Calculated properties

Task: estimate the r²SCAN result for an H atom (neighbours Zn at 1.64 Å (which has 3 O), In at 2.08 Å (6 O); nearest O at 2.41 and 2.65 Å) at an O vacancy holding one H (charge -1; as H on metal; the missing O was bonded to 2 In, 1 Ga and 1 Zn; nearest metals In at 1.6 Å, In at 2.0 Å, Zn at 2.2 Å, Ga at 3.3 Å and Ga at 3.4 Å) in amorphous form of InGaZnO₄ (remark: such values missed their lab check, which had only other elements; a learned potential made the glass; metals trap two of the electrons, and in HSE06 such forms are almost never as stable as charge +1).
Answer: C_Q(²H) 0.071 MHz and EFG asymmetry parameter η 0.06